- baddeleyite (ZrO2), Ga_Zr–V_O pair, charge -2, spin 1/2, on the O site with 3 Zr at a mean 2.09 Å, about C1 symmetry, nucleus: Zr with 7 O at 2.05 to 2.28 Å, 3.38 Å from the atom with the most spin: r2SCAN on HSE06 geometries (remark: hardly checked against measurements for such a metal; the orbital term is left out, and may be large; the isotropic part lacks core polarization; in a test radical the isotropic part was over 25% off the all-electron value) ⁹¹Zr dipolar hyperfine term T (A∥ = a_iso + 2T) -1.48 MHz
- HfZrO4 (space group Pc), La on Hf's site next to Mg on Hf's site, polar orthorhombic phase, Hf and Zr in alternate (001) planes, charge 0, spin 1/2, about C1 symmetry, nucleus: Zr with 7 O at 2.04 to 2.30 Å, 2.1 Å from the atom with the most spin: r2SCAN on HSE06 geometries (remark: a lower, rearranged state exists; the isotropic part lacks core polarization; in a test radical the isotropic part was over 25% off the all-electron value) ⁹¹Zr dipolar hyperfine term T (A∥ = a_iso + 2T) 0.52 MHz